Simulation summary

Crystal & Symmetry & Method & Calculated band gap [eV] \\
\hline
ordered Ga0.6Al0.4P & R3m & r2SCAN+rVV10 & 1.82 \\
ordered Cd0.75Zn0.25Te0.5S0.5 & Pmm2 & rSCAN & 0.89 \\
ordered ZrNiGe0.5Si0.5 & P4mm & HSE06 & 0.00 \\
VMo2CrO6 & R3 & r2SCAN+rVV10 & 0.00 \\